Relaxed structures from a DFT study of Hg on Zn's site at the threading mixed (a+c) dislocation in ZnO (P63mc)

They can include metastable forms and reference structures, such as a clean host or a free molecule. Learned potentials proposed many of the starting structures, and made any amorphous part.

The defect in the dipole's cell (HgO336Zn335, charge +2), relaxed in r2SCAN:
672
Lattice="19.4025 -19.5811 2.2742 19.1206 19.5811 -3.3933 0 0 10.4225" pbc="T T T"
O 21.903 9.305 -1.96
O 17.121 12.101 -2.004
O 23.564 12.133 -1.984
O 20.36 12.108 -1.924
O 15.67 14.981 -1.946
Zn 28.365 7.491 -1.766
O 18.925 14.917 -1.817
O 22.151 14.933 -1.81
Zn 13.831 10.259 -1.647
Zn 26.734 10.254 -1.608
O 17.662 17.731 -1.601
O 20.878 17.723 -1.597
Zn 15.417 7.345 -1.508
Zn 15.483 13.064 -1.453
Zn 26.883 4.756 -1.364
Zn 25.155 7.493 -1.424
Zn 17.03 10.207 -1.42
Zn 23.518 10.266 -1.385
Zn 25.188 13.063 -1.395
Zn 18.695 7.419 -1.308
Zn 21.949 7.463 -1.279
Zn 20.283 10.231 -1.326
Zn 18.726 13.019 -1.294
Zn 21.967 13.045 -1.277
Zn 17.294 15.826 -1.167
Zn 20.509 4.67 -1.102
Zn 23.727 4.695 -1.143
Zn 20.535 15.83 -1.117
Zn 35.752 0.903 -0.974
Zn 32.562 1.292 -0.951
Zn 28.876 2.122 -1.038
Zn 25.721 1.948 -0.905
Zn 19.276 18.625 -0.885
Zn 30.628 -0.444 -0.76
Zn 19.346 1.907 -0.819
Zn 22.539 1.911 -0.83
O 32.908 4.769 -0.673
Zn 21.306 -0.884 -0.484
Zn 24.484 -0.872 -0.515
Zn 27.601 -0.758 -0.517
O 8.455 1.941 -0.505
O 11.653 1.884 -0.522
Zn 34.6 3.761 -0.437
O 7.222 4.707 -0.28
Zn 26.53 -3.655 -0.17
Zn 13.011 0.559 -0.206
O 31.924 -4.526 -0.086
Hg 30 -3.385 -0.066
O 10.551 4.625 -0.118
O 9.03 7.478 -0.078
Zn 3.648 0.921 0.038
Zn 6.847 0.935 0.023
Zn 10.029 0.88 0.01
O 29.871 4.771 0.022
Zn 28.373 -6.424 0.149
O 10.697 10.318 0.064
Zn 17.029 -3.744 0.155
O 12.307 7.385 0.176
O 28.267 7.534 0.199
Zn 5.585 3.738 0.252
Zn 8.834 3.719 0.315
O 13.879 10.289 0.348
Zn 31.575 3.986 0.416
O 13.955 4.403 0.361
Zn 7.366 6.545 0.44
O 26.667 10.3 0.361
Zn 31.654 -6.398 0.512
Zn 12.127 3.579 0.524
O 15.476 7.354 0.491
O 25.121 7.49 0.544
O 15.523 13.109 0.538
O 26.854 4.71 0.603
Zn 10.597 6.472 0.61
Zn 29.941 6.632 0.619
O 17.063 10.229 0.568
O 23.488 10.29 0.589
O 25.131 13.12 0.579
Zn 15.582 -6.581 0.692
O 12.347 -4.728 0.653
O 33.84 -1.734 0.686
O 18.722 7.405 0.678
O 21.951 7.449 0.697
O 20.286 10.247 0.654
O 18.734 13.059 0.69
O 21.942 13.088 0.701
O 10.746 -7.489 0.811
O 17.248 4.546 0.78
O 23.743 4.649 0.831
Zn 12.235 9.28 0.805
Zn 28.335 9.384 0.82
O 17.294 15.889 0.821
Zn 33.434 -3.665 0.933
O 28.963 1.969 0.937
O 20.532 4.623 0.883
Zn 13.827 6.328 0.944
O 20.511 15.889 0.866
O 35.759 1 1.01
O 32.566 1.329 1.023
Zn 13.829 12.175 0.984
Zn 14.053 -3.927 1.056
O 25.786 1.857 1.078
Zn 26.775 6.603 1.085
Zn 15.413 9.256 1.082
Zn 25.125 9.357 1.133
O 19.244 18.691 1.094
O 7.598 -7.463 1.196
Zn 12.428 -6.595 1.232
O 9.304 -4.687 1.226
O 30.603 -0.604 1.189
O 16.161 1.716 1.187
O 19.372 1.83 1.167
O 22.58 1.848 1.153
Zn 28.493 3.848 1.162
Zn 17.085 12.098 1.217
Zn 17.081 6.47 1.259
Zn 23.58 6.544 1.324
Zn 18.664 9.296 1.255
Zn 21.912 9.329 1.276
Zn 20.344 12.104 1.307
Zn 23.569 12.134 1.255
Zn 15.609 14.937 1.276
Zn 10.822 -9.345 1.408
O 27.716 -0.924 1.448
Zn 35.501 -0.924 1.414
Zn 15.581 3.627 1.363
Zn 20.348 6.526 1.377
Zn 18.894 14.887 1.412
Zn 22.129 14.91 1.425
O 6.21 -4.631 1.483
O 11.328 -1.954 1.532
O 21.34 -0.959 1.499
O 24.544 -0.949 1.465
Zn 25.366 3.748 1.478
O 34.523 3.874 1.519
O 14.92 -1.377 1.563
O 18.119 -1.02 1.563
Zn 32.488 -0.658 1.574
Zn 18.899 3.728 1.558
Zn 22.158 3.74 1.582
Zn 17.644 17.669 1.627
Zn 20.851 17.683 1.633
Zn 9.255 -6.576 1.716
O 8.168 -1.823 1.672
O 12.963 0.584 1.748
Zn 10.953 -3.842 1.782
O 23.354 -3.744 1.787
O 26.633 -3.74 1.829
O 4.967 -1.829 1.762
Zn 27.452 1.015 1.786
Zn 30.7 1.513 1.782
Zn 34.226 1.956 1.813
O 20.134 -3.757 1.866
Zn 17.82 0.908 1.931
Zn 20.991 0.949 1.901
Zn 24.205 0.959 1.862
O 20.138 -14.887 2.042
O 23.357 -14.881 1.965
O 21.908 -6.542 2.035
O 25.152 -6.529 2.003
O 3.675 0.964 2.019
O 6.879 0.985 2.003
O 10.047 0.952 1.983
O 21.903 -12.112 2.118
O 25.149 -12.095 2.088
O 23.574 -9.321 2.104
O 26.836 -9.299 2.147
O 28.428 -6.474 2.141
O 16.965 -3.88 2.115
Zn 7.828 -3.712 2.103
Zn 14.85 0.635 2.114
O 16.981 -14.827 2.249
O 20.344 -9.339 2.214
O 18.695 -6.591 2.232
Zn 4.636 -3.717 2.241
O 30.018 -3.67 2.232
Zn 22.958 -1.847 2.214
Zn 26.157 -1.84 2.198
Zn 29.397 -1.735 2.21
O 5.611 3.782 2.237
O 18.693 -12.091 2.293
Zn 19.763 -1.857 2.277
O 31.379 3.678 2.262
O 8.877 3.779 2.306
Zn 19.846 -18.691 2.351
Zn 16.586 -1.97 2.38
Zn 13.051 -1.457 2.352
Zn 9.828 -0.97 2.359
Zn 6.585 -0.917 2.441
O 7.388 6.581 2.424
O 17.116 -9.33 2.491
O 31.705 -6.361 2.51
Zn 21.768 -4.643 2.528
Zn 24.992 -4.625 2.493
Zn 3.363 -0.932 2.487
O 12.206 3.671 2.529
Zn 21.765 -15.874 2.552
O 15.485 -12.077 2.63
Zn 28.294 -4.558 2.632
Zn 33.055 4.647 2.582
O 10.637 6.505 2.599
O 29.857 6.534 2.585
Zn 18.582 -15.898 2.673
Zn 23.536 -13.053 2.684
Zn 25.204 -10.231 2.738
Zn 23.544 -7.437 2.677
Zn 26.783 -7.403 2.71
O 15.489 -6.544 2.656
Zn 18.632 -4.694 2.712
Zn 11.732 1.744 2.698
Zn 2.072 1.859 2.741
Zn 5.28 1.888 2.714
Zn 8.49 1.879 2.727
Zn 20.325 -13.073 2.781
Zn 21.986 -10.262 2.777
Zn 28.443 -10.225 2.842
Zn 20.355 -7.469 2.798
O 12.277 9.284 2.801
O 28.264 9.324 2.786
O 13.919 -9.306 2.912
Zn 30.036 -7.358 2.925
O 13.846 -3.667 2.908
O 33.453 -3.578 2.929
Zn 7.238 4.682 2.944
O 13.88 6.323 2.948
Zn 17.154 -13.038 3.033
Zn 18.784 -10.254 2.969
O 13.869 12.189 2.984
O 12.311 -12.05 3.11
Zn 17.168 -7.469 3.095
Zn 31.658 -4.444 3.102
O 28.361 3.705 3.128
Zn 10.535 4.587 3.093
O 26.702 6.524 3.053
Zn 9.008 7.478 3.141
O 15.449 9.244 3.077
O 25.086 9.321 3.102
O 12.335 -6.505 3.199
Zn 15.508 -4.659 3.207
O 17.113 6.43 3.248
O 18.68 9.28 3.239
O 17.108 12.111 3.209
O 23.562 12.133 3.228
Zn 15.596 -10.246 3.319
Zn 30.051 4.705 3.263
O 23.541 6.487 3.298
O 21.902 9.304 3.252
Zn 10.657 10.327 3.281
O 20.355 12.111 3.288
O 15.616 14.999 3.274
O 10.734 -9.279 3.375
O 35.468 -0.854 3.391
O 15.645 3.544 3.369
O 25.289 3.663 3.45
O 20.343 6.48 3.357
Zn 12.245 7.379 3.385
Zn 28.365 7.487 3.444
O 18.906 14.922 3.399
O 22.144 14.934 3.403
Zn 13.993 -12.991 3.474
O 32.421 -0.601 3.537
O 18.906 3.658 3.547
Zn 13.845 4.408 3.542
Zn 14.009 -7.468 3.563
O 22.123 3.666 3.562
Zn 13.823 10.281 3.562
Zn 26.734 10.252 3.603
O 17.655 17.731 3.612
O 20.874 17.722 3.615
O 9.17 -6.498 3.683
O 10.813 -3.705 3.744
O 30.61 1.348 3.744
Zn 15.415 7.353 3.703
Zn 12.411 -10.215 3.774
O 24.136 0.873 3.842
O 27.353 0.926 3.767
O 34.224 2.087 3.787
Zn 26.888 4.746 3.845
Zn 25.158 7.489 3.786
Zn 17.027 10.214 3.792
Zn 23.518 10.264 3.826
Zn 15.472 13.076 3.765
Zn 25.187 13.061 3.816
Zn 12.519 -4.678 3.904
Zn 33.828 -1.849 3.897
O 17.776 0.833 3.908
O 20.944 0.869 3.88
Zn 18.695 7.421 3.903
Zn 21.951 7.461 3.932
Zn 20.282 10.232 3.886
Zn 18.721 13.021 3.919
Zn 21.964 13.045 3.935
Zn 17.211 4.606 3.99
Zn 17.265 15.828 4.042
Zn 10.844 -7.451 4.058
O 7.743 -3.632 4.076
O 14.769 0.58 4.072
Zn 20.512 4.669 4.109
Zn 23.733 4.688 4.066
Zn 20.524 15.829 4.094
O 4.585 -3.653 4.218
O 22.908 -1.918 4.192
O 26.105 -1.91 4.174
O 29.292 -1.846 4.195
Zn 35.749 0.906 4.238
Zn 28.887 2.101 4.182
O 19.861 -18.634 4.333
O 19.711 -1.932 4.255
O 12.962 -1.321 4.314
O 9.739 -0.881 4.346
Zn 32.545 1.279 4.256
Zn 25.739 1.927 4.302
Zn 19.272 18.623 4.326
Zn 7.636 -7.454 4.441
O 16.585 -2.1 4.356
O 6.52 -0.844 4.423
Zn 16.148 1.859 4.399
Zn 19.35 1.906 4.392
Zn 22.547 1.906 4.381
O 21.776 -15.829 4.532
Zn 9.334 -4.718 4.474
O 21.707 -4.688 4.503
O 24.955 -4.664 4.476
O 3.317 -0.868 4.467
Zn 30.662 -0.525 4.46
O 32.913 4.778 4.533
O 18.569 -15.833 4.649
O 28.28 -4.594 4.639
O 23.54 -13.018 4.662
O 25.208 -10.214 4.718
O 23.519 -7.446 4.655
O 26.791 -7.41 4.698
O 18.535 -4.754 4.679
Zn 6.2 -4.654 4.723
Zn 21.316 -0.887 4.726
Zn 24.509 -0.882 4.697
Zn 27.663 -0.817 4.659
O 2.029 1.914 4.719
O 5.241 1.941 4.694
O 8.456 1.941 4.706
O 11.654 1.884 4.69
O 20.306 -13.035 4.756
O 21.961 -10.245 4.751
O 28.472 -10.208 4.832
O 20.293 -7.482 4.767
Zn 11.252 -2.073 4.773
Zn 14.895 -1.296 4.796
Zn 18.104 -0.909 4.786
Zn 34.595 3.756 4.771
O 18.731 -10.245 4.938
O 30.089 -7.359 4.927
Zn 8.129 -1.873 4.902
O 7.222 4.708 4.931
O 17.101 -13 4.998
Zn 23.33 -3.684 5.009
Zn 26.569 -3.659 5.034
Zn 4.935 -1.865 4.993
Zn 13.012 0.559 5.005
Zn 18.281 -17.734 5.097
O 17.074 -7.505 5.062
O 31.711 -4.41 5.128
Zn 20.135 -3.678 5.098
O 10.551 4.625 5.093
O 9.03 7.48 5.133
Zn 23.394 -14.909 5.197
Zn 25.137 -6.48 5.237
O 15.347 -4.769 5.16
Zn 29.878 -3.565 5.228
Zn 3.649 0.921 5.249
Zn 6.848 0.936 5.234
Zn 10.029 0.881 5.221
O 29.87 4.782 5.226
Zn 20.198 -14.926 5.28
Zn 25.158 -12.093 5.318
O 15.511 -10.266 5.285
Zn 23.583 -9.293 5.337
Zn 21.916 -6.491 5.271
O 10.697 10.322 5.279
O 13.892 -13.042 5.437
Zn 21.939 -12.114 5.356
Zn 26.819 -9.273 5.371
Zn 28.384 -6.44 5.362
Zn 17.032 -3.745 5.366
O 12.306 7.387 5.387
O 28.266 7.539 5.41
Zn 17.073 -14.892 5.496
Zn 18.762 -12.109 5.537
Zn 20.383 -9.317 5.456
O 13.898 -7.514 5.527
Zn 18.736 -6.538 5.476
Zn 5.585 3.739 5.463
Zn 8.834 3.72 5.526
Zn 31.579 4.011 5.625
O 13.954 4.405 5.572
O 13.873 10.302 5.556
O 26.666 10.302 5.572
O 12.32 -10.263 5.739
Zn 17.186 -9.343 5.735
Zn 31.629 -6.343 5.691
Zn 12.127 3.58 5.735
Zn 7.366 6.546 5.651
O 15.473 7.36 5.701
O 26.849 4.721 5.81
Zn 10.597 6.473 5.821
Zn 29.941 6.64 5.83
O 25.118 7.495 5.754
O 17.059 10.236 5.779
O 23.486 10.292 5.8
O 15.51 13.12 5.754
O 25.13 13.121 5.79
Zn 15.578 -12.129 5.874
Zn 15.583 -6.582 5.903
O 12.347 -4.73 5.864
O 33.827 -1.713 5.895
O 18.719 7.409 5.889
O 21.948 7.453 5.908
O 20.283 10.25 5.865
O 18.728 13.062 5.901
O 21.939 13.089 5.912
O 10.746 -7.49 6.023
O 17.247 4.549 5.991
O 23.738 4.655 6.04
Zn 12.235 9.281 6.016
Zn 28.335 9.388 6.031
O 17.278 15.892 6.028
Zn 33.351 -3.637 6.091
O 20.529 4.626 6.093
O 20.504 15.889 6.076
Zn 14.009 -9.357 6.157
O 35.764 0.999 6.223
O 32.579 1.361 6.227
O 28.96 1.994 6.154
Zn 13.827 6.33 6.155
Zn 13.813 12.19 6.192
Zn 14.053 -3.93 6.266
O 25.775 1.872 6.283
Zn 26.773 6.611 6.296
Zn 15.407 9.264 6.289
Zn 25.123 9.36 6.344
O 19.237 18.691 6.306
Zn 12.421 -12.11 6.356
O 7.597 -7.465 6.407
Zn 12.427 -6.597 6.444
O 9.303 -4.688 6.438
O 30.619 -0.517 6.405
O 16.16 1.718 6.398
O 19.37 1.832 6.377
O 22.576 1.852 6.363
Zn 28.492 3.869 6.37
Zn 17.075 12.107 6.428
Zn 17.078 6.473 6.469
Zn 23.577 6.549 6.534
Zn 18.659 9.301 6.465
Zn 21.909 9.332 6.487
Zn 20.339 12.108 6.518
Zn 23.566 12.136 6.466
Zn 15.575 14.958 6.477
Zn 10.821 -9.347 6.619
O 27.67 -0.885 6.621
Zn 35.494 -0.924 6.628
Zn 15.58 3.629 6.574
Zn 20.345 6.529 6.587
Zn 18.881 14.892 6.619
Zn 22.124 14.912 6.634
O 6.207 -4.632 6.694
O 11.328 -1.955 6.743
O 21.336 -0.957 6.709
O 24.536 -0.943 6.677
Zn 25.362 3.758 6.685
O 34.527 3.885 6.728
O 14.92 -1.375 6.774
O 18.118 -1.018 6.774
Zn 32.497 -0.623 6.798
Zn 18.897 3.73 6.768
Zn 22.156 3.743 6.792
Zn 17.635 17.669 6.836
Zn 20.846 17.683 6.843
Zn 9.255 -6.577 6.927
O 8.167 -1.824 6.883
Zn 10.953 -3.843 6.993
O 23.348 -3.743 6.993
O 26.601 -3.72 7.022
O 4.965 -1.83 6.974
O 12.963 0.583 6.959
Zn 27.442 1.037 6.986
Zn 30.707 1.545 6.993
Zn 34.238 1.967 7.021
O 18.232 -17.665 7.073
O 20.132 -3.756 7.076
Zn 17.819 0.909 7.142
Zn 20.989 0.951 7.11
Zn 24.202 0.965 7.07
O 23.358 -14.88 7.176
O 21.908 -6.542 7.247
O 25.154 -6.526 7.219
O 3.676 0.963 7.231
O 6.879 0.983 7.214
O 10.047 0.951 7.194
O 20.138 -14.887 7.253
O 21.903 -12.111 7.329
O 25.149 -12.094 7.299
O 23.574 -9.32 7.314
O 28.428 -6.482 7.345
O 16.965 -3.879 7.326
Zn 7.826 -3.713 7.315
O 29.95 -3.621 7.258
Zn 29.366 -1.689 7.277
Zn 14.85 0.635 7.325
O 20.344 -9.34 7.425
O 26.835 -9.296 7.356
O 18.696 -6.59 7.443
Zn 22.953 -1.847 7.42
Zn 26.153 -1.824 7.418
O 5.611 3.78 7.448
O 16.979 -14.83 7.461
O 18.693 -12.091 7.504
Zn 4.632 -3.718 7.452
Zn 19.761 -1.856 7.488
O 31.378 3.698 7.466
O 8.876 3.777 7.517
Zn 19.846 -18.689 7.562
Zn 16.585 -1.97 7.591
Zn 13.052 -1.459 7.563
Zn 9.827 -0.971 7.57
O 7.388 6.579 7.635
O 17.117 -9.328 7.702
O 31.685 -6.338 7.698
Zn 21.766 -4.643 7.739
Zn 24.983 -4.62 7.708
Zn 3.36 -0.933 7.698
Zn 6.584 -0.918 7.652
O 12.206 3.669 7.74
Zn 21.765 -15.874 7.763
O 15.487 -12.073 7.84
Zn 28.263 -4.548 7.788
Zn 33.06 4.649 7.797
O 10.637 6.502 7.809
O 29.857 6.541 7.796
Zn 18.582 -15.898 7.884
Zn 23.537 -13.052 7.895
Zn 25.205 -10.23 7.948
Zn 23.545 -7.437 7.889
Zn 26.785 -7.4 7.932
O 15.49 -6.543 7.867
Zn 18.631 -4.693 7.923
Zn 11.732 1.743 7.909
Zn 5.28 1.887 7.925
Zn 8.49 1.878 7.938
Zn 20.325 -13.073 7.992
Zn 21.986 -10.261 7.989
Zn 20.355 -7.469 8.01
Zn 2.073 1.858 7.952
O 12.275 9.28 8.012
O 28.265 9.327 7.998
Zn 28.441 -10.223 8.052
O 13.92 -9.304 8.122
Zn 30.03 -7.355 8.141
O 13.845 -3.666 8.117
O 33.418 -3.559 8.098
Zn 17.153 -13.04 8.243
Zn 18.784 -10.254 8.18
Zn 7.238 4.68 8.155
O 13.879 6.321 8.159
O 13.893 12.155 8.19
O 12.313 -12.046 8.321
Zn 17.168 -7.468 8.307
Zn 31.64 -4.435 8.261
O 28.359 3.728 8.337
Zn 10.535 4.585 8.304
O 26.7 6.532 8.264
O 15.457 9.232 8.285
O 25.086 9.324 8.313
O 12.335 -6.504 8.41
Zn 15.508 -4.657 8.418
Zn 9.008 7.475 8.352
O 18.684 9.276 8.449
Zn 15.597 -10.243 8.53
Zn 30.054 4.714 8.48
O 17.115 6.427 8.458
O 23.539 6.492 8.509
Zn 10.654 10.326 8.489
O 10.735 -9.277 8.585
O 35.454 -0.856 8.606
O 15.644 3.544 8.58
O 20.344 6.48 8.567
Zn 12.243 7.375 8.596
Zn 13.996 -12.985 8.687
O 25.284 3.678 8.659
Zn 14.01 -7.467 8.774
O 32.406 -0.587 8.762
O 18.904 3.658 8.758
O 22.121 3.67 8.773
Zn 13.844 4.406 8.753
O 9.17 -6.498 8.894
Zn 12.412 -10.212 8.984
O 10.813 -3.705 8.955
O 27.333 0.965 8.973
O 30.63 1.422 8.971
O 34.235 2.093 8.997
Zn 12.52 -4.676 9.115
Zn 33.806 -1.85 9.11
O 17.773 0.833 9.118
O 20.94 0.871 9.09
O 24.128 0.882 9.052
O 29.197 -1.645 9.222
Zn 17.21 4.604 9.201
Zn 10.845 -7.449 9.269
O 7.742 -3.632 9.287
O 14.767 0.58 9.284
O 4.582 -3.653 9.429
O 22.894 -1.916 9.4
O 26.084 -1.896 9.398
O 19.863 -18.636 9.544
O 19.704 -1.932 9.466
O 12.96 -1.321 9.525
O 16.582 -2.1 9.567
O 9.738 -0.881 9.557
O 6.518 -0.844 9.634
Zn 16.146 1.859 9.61
O 21.777 -15.83 9.743
Zn 7.635 -7.452 9.652
Zn 9.333 -4.718 9.685
O 21.694 -4.69 9.714
O 24.92 -4.664 9.69
O 3.314 -0.869 9.678
O 28.14 -4.645 9.758
O 18.571 -15.832 9.86
O 23.539 -13.02 9.873
O 25.205 -10.219 9.929
O 23.514 -7.449 9.866
O 26.783 -7.425 9.917
O 18.529 -4.756 9.89
Zn 6.198 -4.653 9.934
O 2.029 1.914 9.931
O 5.24 1.941 9.905
O 20.306 -13.035 9.967
O 21.96 -10.246 9.963
O 28.471 -10.212 10.042
O 20.291 -7.483 9.979
Zn 11.251 -2.073 9.984
Zn 14.892 -1.296 10.007
Zn 18.099 -0.907 9.998
O 18.73 -10.244 10.149
O 30.086 -7.353 10.145
Zn 8.128 -1.872 10.113
O 17.102 -12.996 10.208
Zn 23.308 -3.678 10.225
Zn 4.932 -1.865 10.204
Zn 18.285 -17.733 10.308
O 17.073 -7.506 10.273
Zn 20.127 -3.677 10.31
Zn 23.394 -14.91 10.409
Zn 25.135 -6.48 10.442
O 15.344 -4.768 10.371
Zn 20.2 -14.926 10.492
Zn 25.157 -12.096 10.53
O 15.511 -10.265 10.496
Zn 23.583 -9.295 10.548
Zn 21.914 -6.492 10.481
Zn 21.939 -12.115 10.567
Zn 26.817 -9.282 10.584
Zn 17.078 -14.888 10.707
O 13.893 -13.04 10.65
Zn 18.763 -12.108 10.748
Zn 20.383 -9.317 10.667
O 13.897 -7.513 10.738
Zn 18.735 -6.538 10.687
O 12.32 -10.261 10.949
Zn 17.186 -9.343 10.946
Zn 15.58 -12.127 11.087
Zn 14.009 -9.356 11.369
Zn 12.422 -12.107 11.567
O 18.233 -17.666 12.285
